At the HSE level, hexagonal Tb3CuGeSe7 (P63, No. 173) (remark: 4f levels left out) shows a theoretical bandgap energy of 2.1 eV.
At the DD-RSH-CAM with spin-orbit coupling level, SbAs3Se6 (P21) shows a theoretical bandgap energy of 2.0 eV.